Computed values

* K₆HgSe₄ (P6₃mc): r2SCAN and r2SCAN+rVV10 highest polar longitudinal optical phonon frequency 190 cm-1
* Cu2SiS3 (Cmc21): r2SCAN meta-GGA percent expansion of the a axis for 1% volume expansion 0.35, percent change in lattice parameter b per 1% change in volume 0.36, % change in c per 1% change in cell volume 0.29
* Al₄C₂SeS (I4̄): r2SCAN meta-GGA highest polar longitudinal optical phonon frequency 838 cm-1
* BaLaAgTe₂S (Cmcm), electron transport: HSE06+SOC S (600 K, doping 1e+18 cm⁻³) -503 μV/K, S (600 K, doping 1e+19 cm⁻³) -308 μV/K, S (600 K, doping 1e+20 cm⁻³) -133 μV/K